Computed values

P-4m2 InAlP2 with 6.8×10²⁰ Cd atoms/cm³ occupying 6.25% of the Al positions, periodically doped ordered alloy, neutral impurities, r2SCAN cell parameters from before doping, excluding SOC by TASK on r²SCAN geometries (remark: not checked against measurements) -> energy of the electron valley a fraction 0.21 from Γ toward Z, referenced to the CBM, undoped host 0.108 eV, variation with doping of Ec − E_CBM for the valley at 0.21 of the way from Γ to Z -0.013 eV, separation of the R conduction valley above the conduction band edge in the pristine host 0.103 eV, Δ(ER − E_CBM) of the conduction valley at R on doping -0.026 eV